| Formula | Symmetry | Functional | Result |
|---|---|---|---|
| ZnPbTe2 | P-4m2 | BLYP | maximum phonon frequency at Γ (simulation cell) 132.5 cm-1 |
| Rb2HfBr4I2 | C2/m | r2SCAN | polycrystalline shear modulus in the Voigt-Reuss-Hill approximation 3.42 GPa; VRH Young's modulus 9.24 GPa; ν_H 0.351; v_L (polycrystal) 1.829 km s⁻¹; transverse wave speed c_T in a polycrystalline solid 0.875 km s⁻¹ |